Computed values

Q: What does harmonic transition-state theory on RPBE//rev-vdW-DF2 give for the reaction Ru(Me-amd)2(CO)2* + O* → Ru(CH3NC(CH3)NCH2)(Me-amd)(CO)2* + OH* on Ru(10-11) (Me-amd: N,N'-dimethylacetamidinate) (remark: a lower path, on which other bonds change too, may exist)?
A: The log10(k_f/s⁻¹) at 200 °C, per site at unit coverages is -2.4, the log10(k_f/s⁻¹) at 300 °C, per site at unit coverages is 0.1, the log10(k_f/s⁻¹) at 400 °C, per site at unit coverages is 1.9 and the log10 k_b (s⁻¹ per site, unit coverages) at 300 °C is 3.6.

Q: What does rev-vdW-DF2 give for the band of the umbrella of CH3 bonded to N (4 modes per cell) at the reacting site before the step O-Hf(C5H5)(NMe2)2* → O-HfH(C5H5)(NMe2)* + MeN=CH2 (earlier: HfCp(NMe2)3 binds at O-H and loses NMe2 as HNMe2) on low-cristobalite SiO2(101) (single-silanol coverage: 4.9 nm⁻²) (1.6 nm² cell) (remark: not checked against measurements)?
A: The IR intensity per cell with the field normal to the surface is 0.3 km/mol.

Q: What does ωB97M-V/SMD//B3LYP-D4 with no outer waters give for [WF6(H2O)](aq) (capped trigonal prismatic, singlet)?
A: The lowest W–F Wiberg bond index is 0.72, the max. WBI(W–F) is 0.77 and the Wiberg bond order between W and coordinated water is 0.37.

Q: What does r2SCAN+rVV10 give for Ta(NtBu)(NEt2)3 adsorbed on TiN(111), with a full layer of O in the places of the next N, and H on one O in three (coverage 0.62 per nm², intact) (remark: not checked against measurements; an idealized termination; at best metastable, as a reacted form is lower in r2SCAN+rVV10)?
A: The adsorption energy, negative when adsorption is favourable is -1.51 eV.

Q: What does TASK give for α-AlTi3C2 (remark: not checked against measurements)?
A: The ballistic conductance per unit area across the (0001) plane is 0.166 ×10¹⁵ S/m², the ballistic conductance per unit area across the (10-10) plane is 0.448 ×10¹⁵ S/m², the ballistic conductance per unit area across the (11-20) plane is 0.434 ×10¹⁵ S/m², the ballistic conductance per unit area across the (10-11) plane is 0.445 ×10¹⁵ S/m² and the ballistic conductance per area, mean over all planes is 0.369 ×10¹⁵ S/m².

Task: estimate the scalar-relativistic MP2 result for an isolated neutral Si–Fe atom pair (lowest electronic state found, relative to the separate atoms) (remark: not checked against measurements).
Answer: two-body interaction energy at 0.2 Å separation 7000.1 eV, two-body interaction energy at 0.25 Å separation 4478.0 eV, two-body interaction energy at 0.3 Å separation 2935.5 eV, two-body interaction energy at 0.35 Å separation 1980.1 eV, two-body interaction energy at 0.4 Å separation 1384.2 eV and two-body interaction energy at 0.45 Å separation 997.7 eV

Task: estimate the HSE06 on r2SCAN geometries result for an O atom (bonded to 3 In; 3.18 Å from the defect) at an O vacancy (charge +2; the missing O was bonded to 2 In and 1 Ga; nearest metals In at 2.1 Å, Ga at 2.4 Å, In at 2.8 Å, In at 3.1 Å and In at 3.5 Å) in amorphous In-Ga oxide (In:Ga = 3:1) (remark: such values missed their lab check; a learned potential made the glass; includes a lasting rearrangement of the glass).
Answer: ¹⁷O NMR quadrupolar coupling parameter C_Q 6.73 MHz

Task: estimate the DFT (r2SCAN) result for the 12 O atoms (those within 4 Å of the defect) at interstitial H (charge -1; as H on metal; nearest metals Ga at 1.7 Å, Zn at 1.7 Å, In at 3.0 Å, Ga at 3.0 Å and In at 3.2 Å) in non-crystalline In–Ga–Zn oxide with [In]:[Ga]:[Zn] = 2:2:1 (remark: not checked against measurements; a learned potential made the glass; usually not the lowest form at this charge; includes a lasting rearrangement of the glass; without the cell's charged background, about 0.2 eV higher per unit of positive charge).
Answer: mean initial-state O 1s core-level shift (CLS) in binding energy vs. the same atoms without the defect -0.02 eV